{"formula": "low-cristobalite SiO2 (101) facet terminated by single silanols at 4.9/nm²", "case": "Te atom (in C3H9ClSbSiTe; bonded to Si and Sb) of the adsorbed product of the step O-SbCl2* + Te(SiMe3)2 → O-SbCl(Te(SiMe3))* + SiMe3Cl (earlier: SbCl3 binds at O-H and loses Cl as HCl), coverage 0.61 per nm²", "xc": "r2SCAN ΔSCF on r2SCAN+rVV10 geometries", "remark": "not checked against measurements; the product may have lower forms; less sure, as electrons probably drifted into a level that the hole pulls down", "core-level Te 3d5/2 binding-energy shift (relative to Te bonded to 2 Si in gaseous Te(SiMe3)2) [eV]": 0.03, "final-state (screening) part of the Te 3d5/2 shift (relative to Te bonded to 2 Si in gaseous Te(SiMe3)2) [eV]": -0.86}
{"formula": "amorphous gallium-zinc oxide (1:1 Ga:Zn)", "case": "Zn atom (bonded to 4 O; 2.28 Å from the defect) at interstitial H (charge -1; as H on metal; nearest metals Zn at 1.7 Å, Zn at 1.8 Å, Zn at 2.3 Å, Zn at 2.4 Å and Zn at 2.7 Å)", "xc": "r2SCAN", "remark": "not checked against measurements; a learned potential made the glass; usually not the lowest form at this charge; includes a lasting rearrangement of the glass; without the cell's charged background, about 0.2 eV higher per unit of positive charge; with the core hole its sign may differ", "initial-state Zn 1s binding-energy shift (relative to its element's mean in the defect-free film) [eV]": -0.14, "initial-state Zn 1s binding-energy shift (relative to the same atom without the defect) [eV]": -0.10}
{"formula": "AlN", "case": "(Ga_Al + Li_Al) complex, charge 0, spin 1, about Cs symmetry, nucleus: N with 3 Al at 1.83 to 1.86 Å and 1 Li at 1.90 Å, 3.4 Å from the atom with the most spin, mean of 2 alike", "xc": "HSE06", "net p spin on the atom (in its PAW sphere) [electrons]": 0.059}
{"formula": "one Sb atom adsorbed on the (0001) face of Ru whose fcc hollows are saturated with H", "xc": "rev-vdW-DF2", "remark": "not checked against measurements", "adsorption energy from the free atom (negative if bound) [eV]": -3.400}
{"formula": "bare Ag(111)", "case": "ordered monolayer of the thiol C6HF5S (R-SH → RS* + ½ H2, R = pentafluorophenyl), 3.97 molecules per nm², 2 per cell", "xc": "rev-vdW-DF2", "remark": "not checked against measurements; without the metal adatoms that real thiolates bind", "reaction energy per molecule (from the uncoated surface and the gas, negative if favourable) [eV]": -0.93, "reaction energy per area (from the uncoated surface and the gas, negative if favourable) [eV/nm²]": -3.7}
{"formula": "B-Nb2O5", "case": "Ir_Nb center", "xc": "r2SCAN", "remark": "the spin is unsure", "unpaired electrons (charge -2)": 0.0, "local moment on the Ir atom (charge +3, in its PAW sphere) [μB]": 0.36, "local moment on the Ir atom (charge +2, in its PAW sphere) [μB]": 0.86, "local moment on the Ir atom (charge +1, in its PAW sphere) [μB]": 1.37, "local moment on the Ir atom (charge 0, in its PAW sphere) [μB]": 1.02, "local moment on the Ir atom (charge -1, in its PAW sphere) [μB]": 0.60}
{"formula": "F-43m GaSb host with phosphorus incorporated at 3.12% of the antimony lattice positions (5.5×10²⁰ cm⁻³)", "case": "periodic array of neutral dopants, at the undoped r2SCAN+rVV10 lattice, no spin-orbit coupling", "xc": "TASK on r2SCAN geometries", "remark": "not checked against measurements", "shift on doping of the lowest level into which the conduction band edge splits [eV]": -0.142, "spectral weight of the lowest level into which the conduction band edge splits [%]": 78, "shift on doping of the second-lowest level into which the conduction band edge splits [eV]": 0.175, "spectral weight of the second-lowest level into which the conduction band edge splits [%]": 20}
{"formula": "amorphous In-Ga-Zn oxide (In:Ga:Zn = 1:4:1)", "case": "O atom (neighbours Ga at 1.78 Å (which has 3 O), Ga at 1.88 Å (5 O), Zn at 1.93 Å (5 O); 2.77 Å from the defect) at an O vacancy holding one H (charge -1; as H on metal; the missing O was bonded to 3 Ga; nearest metals Ga at 1.6 Å, Ga at 1.7 Å, Ga at 2.1 Å, Ga at 3.4 Å and Ga at 3.5 Å)", "xc": "HSE06 on r2SCAN geometries", "remark": "such values missed their lab check; a learned potential made the glass; metals trap two of the electrons, and in HSE06 such forms are almost never as stable as charge +1", "quadrupole coupling C_Q of ¹⁷O [MHz]": 4.97, "field-gradient asymmetry η": 0.70}
{"formula": "the product complex of the gas-phase protolysis Hf(N(CH3)2)3Cp + HI → Hf(N(CH3)2)2CpI + HN(CH3)2", "case": "singlet", "xc": "ωB97M-V//ωB97X-D3(BJ)", "remark": "not checked against measurements", "enthalpy at 298 K relative to the separated reactants [kJ/mol]": -146.0}
{"formula": "GaN(10-10), with one NH2 on each top Ga and one H on each top N", "case": "surface N atom (bonded to 2 H, and to C of the adsorbate; accepting an H bond from N, donating an H bond to N; 0.9 Å above the adsorbate-free surface's top heavy atom) beside reacted CO (turned into CH2NO (with NH2 from the slab, on Ga)), coverage 1.01 per nm²", "xc": "r2SCAN+rVV10", "remark": "other products may be lower", "shortest bond length N-H [Å]": 1.02, "longest bond length N-H [Å]": 1.03, "bond length N-C (to the adsorbate) [Å]": 1.37, "hydrogen-bond length from H to its acceptor (accepted from N) [Å]": 2.39, "hydrogen-bond length from H to its acceptor (donated to N) [Å]": 2.01}
{"formula": "zircon-type HfSiO4", "case": "Pt_i center", "xc": "G0W0 from r2SCAN + r2SCAN relaxation energies", "remark": "a lower state may be missing; spin-orbit coupling matters here, and is left out; less sure for a partly filled d or f shell; a charge may not be stable; the host's gap may be too narrow; not converged with the cell's size; not checked against measurements", "transition level above valence band (+2/+1) [eV]": 3.09, "transition level above valence band (+1/0) [eV]": 3.25}
{"formula": "Ge(100)-(2×1) with every dimer capped by one OH and one H, the OH groups aligned on one side of the row", "case": "C atom (in C4H12NSi; bonded to 3 H and C; one of 2 alike) of the adsorbed product of the step O-H* + SiH2(NEt2)2 → O-SiH2(NEt2)* + HNEt2, coverage 0.78 per nm²", "xc": "HSE06 ΔSCF on r2SCAN+rVV10 geometries", "remark": "its lab check passed, but had no case like this; the product may have lower forms", "core-level C 1s binding energy (from the vacuum level of the adsorbate-free surface, calibrated to one measured line) [eV]": 289.64}
{"formula": "InP", "case": "P_In center, net spin 1 μB at charge +1 and 0 μB at charge 0, in a metastable form at charge 0", "xc": "DD-r2SCAN", "remark": "such values missed their lab check", "emission width at 0 K (hole capture at charge 0) [eV]": 0.14}
{"formula": "the reaction H2* → 2 H* on Ir(111) precovered with 5.8 I per nm²", "case": "1.03 nm² cell", "xc": "harmonic transition-state theory on r2SCAN+rVV10//rev-vdW-DF2", "remark": "the same calculation in rev-vdW-DF2 missed its lab check on clean surfaces' barriers; an adsorbed state may be short-lived; only a state on top of the layer, and a chemisorbed one may have been missed; no saddle, as the path falls straight to the products", "log10 of the forward rate constant in s⁻¹ (200 °C)": 13.0, "log10 of the forward rate constant in s⁻¹ (300 °C)": 12.8, "log10 of the forward rate constant in s⁻¹ (400 °C)": 12.4}
{"formula": "lone Ir adatom at a square-microfaceted A step on Re(0001)", "xc": "transition-state theory on RPBE with r2SCAN+rVV10's prefactor", "remark": "the same calculation in r2SCAN+rVV10 missed its lab check on barriers", "rate per path of hopping on the terrace (25 °C) [s⁻¹]": 48, "rate per path of hopping on the terrace (100 °C) [s⁻¹]": 7000, "rate per path of hopping on the terrace (250 °C) [s⁻¹]": 2e+06, "rate per path of hopping on the terrace (400 °C) [s⁻¹]": 4.7e+07}
{"formula": "4H-SiC", "case": "(O_C + Ti_Si) complex, 4H polytype, charge +1, spin 1/2, on the hexagonal site of C and the quasi-cubic site of Si, about Cs symmetry, nucleus: Si with 4 C at 1.86 to 1.91 Å, 3.24 Å from the atom with the most spin", "xc": "PBEsol on HSE06 geometries", "remark": "the isotropic part lacks core polarization", "isotropic ²⁹Si hyperfine coupling a [MHz]": -45.9, "axial ²⁹Si hyperfine coupling b (A∥ = a + 2b) [MHz]": -1.47}
{"formula": "ZnTe", "sg": "F-43m", "case": "vacancy of Te, net spin 1 μB at charge +1 and 0 μB at charge 0", "xc": "DD-r2SCAN", "remark": "one charge is never the lowest (negative U); such values missed their lab check", "vertical emission energy if radiative (electron capture at charge +1) [eV]": 0.43, "vertical photoionization energy (hole release from charge +1) [eV]": 2.06}
{"formula": "GaP", "case": "(N_P + V_P) complex, charge 0, spin 1/2, about C1 symmetry, nucleus: Ga with 4 P at 2.36 to 2.37 Å, 3.93 Å from the atom with the most spin", "xc": "r2SCAN on HSE06 geometries", "remark": "this charge is never the stable one", "net spin on the atom (in its Voronoi cell) [electrons]": 0.018}
{"formula": "La- and V-codoped o-ZrO2 (Pca2₁), La at 9.38% and V at 9.38% of the cation sublattice", "case": "stress-free, one quasi-random Zr26La3V3O64 cell, single domain, axis 1 the long one and 3 along the polarization as counted from fluorite", "xc": "PBEsol", "remark": "not checked against measurements; the polar phase is strongly distorted", "piezoelectric constant e33 [C/m²]": -1.57, "piezoelectric constant e31 [C/m²]": -3.53, "piezoelectric constant e32 [C/m²]": -2.72, "piezoelectric constant e15 [C/m²]": -0.41, "piezoelectric constant e24 [C/m²]": 1.03}
{"formula": "β-Si3N4(0001) with 6.0 NH2 and 6.0 NH per nm²", "case": "reaction N-H* + N-ZnEt* → (N)2Zn* + C2H6 (later ligand exchange; following N-H* + ZnEt2 → N-ZnEt* + C2H6; the grafted Zn is bonded to one N and one NH2 of the surface), 1.50 nm² cell", "xc": "transition-state theory on RPBE//r2SCAN+rVV10", "remark": "r2SCAN+rVV10 missed its lab check on barriers; a lower path may exist; may be largely strain", "log10 of the rate constant of crossing the barrier in s⁻¹ (100 °C)": -6.6, "log10 of the rate constant of crossing the barrier in s⁻¹ (200 °C)": -2.4, "log10 of the rate constant of crossing the barrier in s⁻¹ (300 °C)": 0.3, "log10 of the rate constant of crossing the barrier in s⁻¹ (400 °C)": 2.2}
{"formula": "Mo", "sg": "Im-3m", "case": "ordered alloy with In on 1 of 16 Mo sites, neutral Mo15In cell of symmetry Pm-3m, in tension along [100], other stresses relaxed", "xc": "r2SCAN", "transverse strain (perpendicular to the load and to [010], at 12.5% tensile strain) [%]": -3.7, "transverse strain (perpendicular to the load and to [010], at 15% tensile strain) [%]": -4.6}
{"formula": "MgSiO3 glass", "case": "one triplet O2 molecule, at one cell's bottleneck, in a ring of 1 Mg, 4 Si and 5 O atoms, centred 1.8 Å from the nearest atom of the undisturbed glass, closest contact O to Mg 2.14 Å", "xc": "transition-state theory on r2SCAN+rVV10", "remark": "not checked against measurements; a learned potential made the glass; the search can miss sites where the gas takes an electron or reacts; a lower path may be missing; uncertain by an order of magnitude or more; a real film may be far more permeable", "log10 of the permeability in mol/(m s Pa) (that cell's, dilute gas, 25 °C)": -63.8, "log10 of the permeability in mol/(m s Pa) (that cell's, dilute gas, 200 °C)": -46.2, "log10 of the permeability in mol/(m s Pa) (that cell's, dilute gas, 400 °C)": -37.2, "log10 of the permeability in mol/(m s Pa) (that cell's, dilute gas, 900 °C)": -28.0}
{"formula": "amorphous indium-zinc oxide (2:1 In:Zn)", "case": "O atom (neighbours In at 2.03 Å (which has 4 O), In at 2.05 Å (4 O), In at 2.17 Å (6 O); 2.59 Å from the defect) at an O vacancy (charge +2; the missing O was bonded to 4 In; nearest metals In at 2.4 Å, In at 2.5 Å, In at 2.5 Å, In at 2.7 Å and Zn at 3.5 Å), 1 eV broadening, energy scale calibrated to ZnO's measured peak", "xc": "r2SCAN with a full core hole", "remark": "not checked against measurements; a learned potential made the glass", "peak cross-section of the O K-edge absorption (1st of 3 peaks) [Mb]": 0.90, "peak cross-section of the O K-edge absorption (2nd of 3 peaks) [Mb]": 0.54, "peak cross-section of the O K-edge absorption (3rd of 3 peaks) [Mb]": 0.40}
{"formula": "aqueous cleavage of the Si-O bond of Si(CF3)(OH)2-OSiH3 (a cluster model of a low-k film or a silane's monolayer) by H3PO4", "case": "3 further explicit waters, etchant at 1 mol/L, associative path", "xc": "ωB97M-V/C-PCM//B3LYP-D4", "remark": "this method missed its lab check; the change with temperature is unreliable", "log10 of the Eyring rate per bond in s⁻¹ (80 °C, 1 mol/L of etchant)": 3.7, "log10 of the Eyring rate per bond in s⁻¹ (160 °C, 1 mol/L of etchant)": 3.3}